Calculations on Sc4Se3SCl4 in #13 with r2SCAN+D4 yield a magnetic moment of 0.0 μB per atom.

Calculations on NaSbTe2 in C2/c with r2SCAN+rVV10 yield a magnetic moment of 0.0 μB per atom.

Calculations on Sn3Ti7O20 in #65 with r2SCAN yield a magnetic moment of 0.0 μB per atom.

With r2SCAN+rVV10, we obtain for Zn2Pd4CsAs2 in #123 a magnetic moment of 0.0 μB per atom.

With r2SCAN, we obtain for ZrTaC2 in R-3m a magnetic moment of 0.0 μB per atom.

With r2SCAN, we obtain for CoTc3Th2Si4 in #68 a magnetic moment of 0.0 μB per atom.

With r2SCAN, we obtain for W2AuN3 in #187 a magnetic moment of 0.0 μB per atom.

Calculations on W2AlCsO8 in #166 with r2SCAN yield a magnetic moment of 0.0 μB per atom.